Computed values

## Hf3ZrN2 (C2/m)
r2SCAN meta-GGA results
E_form: -1.36 eV atom⁻¹

## Al31RuO48 (R3, rhombohedral)
r2SCAN meta-GGA results
remark: the magnetic order is undecided
net magnetic moment μ: 0.01 μB/atom